Calculated properties

Calculations on Ca on the Al site complexed with an Al vacancy in alpha-aluminum oxide in R-3c with PBE0 (remark: Ca_Al–v_Al can rearrange into a lower defect; v_Al can rearrange into a lower defect) yield a binding energy (positive if they attract) (Ca_Al(-1) + v_Al(-1) → Ca_Al–v_Al(-2)) of 0.85 eV and a binding energy (positive if they attract) (Ca_Al(-1) + v_Al(-2) → Ca_Al–v_Al(-3)) of 0.06 eV.
With HSE06, we obtain for In on the Hf site complexed with F in an interstitial position in monoclinic hafnia in P2_1/c (remark: In_Hf–F_i(0) can rearrange into a lower defect; the host may rearrange around In_Hf–F_i(0); In_Hf–F_i can rearrange into a lower defect; the host may rearrange around F_i(0); F_i can rearrange into a lower defect) a binding energy (positive if they attract) (between neutral defects) of 1.76 eV.